Computed values

compound  system  functional  remark  result
surface-bound HfF<sub>3</sub> on (210)-oriented HfSi (silicon termination, axial lengths b < c < a)  -  optB88-vdW//rev-vdW-DF2  the same calculation in rev-vdW-DF2 missed its lab check  binding energy to the surface (negative if bound) -3.27 eV; ΔE<sub>f</sub> (vs. Hf(s), HF(g), H<sub>2</sub>(g)) -6.74 eV
non-crystalline In-Zn oxide of metal composition In:Zn = 1:2  O atom (neighbours Zn at 1.93 Å (which has 4 O), Zn at 2.02 Å (4 O), In at 2.18 Å (6 O), In at 2.29 Å (4 O); 3.2 Å from the defect) at an O vacancy holding one H (charge -1; as H on metal; the missing O was bonded to 2 In and 2 Zn; nearest metals Zn at 1.9 Å, In at 2.1 Å, In at 2.3 Å, Zn at 2.7 Å and Zn at 3.2 Å)  HSE06 on r2SCAN geometries  such values missed their lab check; a learned potential made the glass; it may ionize in a larger cell; metals trap two of the electrons, and in HSE06 such forms are almost never as stable as charge +1  ¹⁷O quadrupole coupling C_Q (eQV_zz/h) 3.11 MHz; quadrupole asymmetry parameter η 0.20
hydroxylated α-cristobalite SiO<sub>2</sub>(101) (single silanols, 4.9 OH/nm²)  band of the torsion of OH bonded to Si (one mode per cell) at the reacting site before the step Zn-O-H* + HfCl4 → Zn-O-HfCl3* + HCl (earlier: ZnMe2 binds at O-H and loses Me as CH4, then H2O replaces the grafted group's Me with OH, releasing CH4), 1.6 nm² surface cell  r2SCAN+rVV10  not checked against measurements  surface-normal component of the infrared intensity per cell 0.7 km/mol
HfS<sub>2</sub> (P-3m1) with 1.04% of the S sites occupied by Br (3.1×10²⁰ cm⁻³)  ordered uncharged dopants in a bulk layered crystal, r2SCAN+rVV10-optimized lattice of the undoped material, spin-orbit effects ignored  r2SCAN on r2SCAN+rVV10 geometries  the same calculation in HSE06 missed its lab check  electron conductivity effective mass 0.688 mₑ; bare free-carrier plasmon energy 0.789 eV